{"compound": "Mg₃CdO₄", "space_group": "I4/mmm, tetragonal", "method": "r2SCAN", "atomic volume [Å^3/atom]": 10.5}
{"compound": "Be₂AsN₃", "space_group": "Cmc2₁, orthorhombic", "method": "r2SCAN", "formation energy from the elements [eV per atom]": -0.69}
{"compound": "YGaN₂", "space_group": "Pna2₁, orthorhombic", "method": "HSEsol", "net magnetic moment μ [μ_B/atom]": 0.00}
{"compound": "Ca₇Ta₈O₂₇", "space_group": "R3m, rhombohedral", "method": "r2SCAN", "density ρ [g cm⁻³]": 6.31, "decomposition energy ΔEd (compound minus competing phases) [meV atom⁻¹]": 82, "E_coh [eV per atom]": 6.93}
{"compound": "LaB₃O₆", "space_group": "C2/c, monoclinic", "method": "PBEsol", "net magnetic moment μ [μ_B/atom]": 0.00}
{"compound": "Li2MgCl4", "space_group": "Cmmm", "method": "a search for hops corrected in HSE06 (with a learned potential, which alone relaxed some or all structures)", "V_Mg hopping barrier E_mig for the easiest percolating pathway at the HSE06 level [eV]": 1.02}
{"compound": "V₁₅OsB₁₆", "space_group": "Pm, monoclinic", "method": "r2SCAN", "net magnetic moment μ [μ_B/atom]": 0.00}
{"compound": "(112) CrVO4-type InPO₄ surface", "method": "r2SCAN", "ionization energy [eV]": 8.18}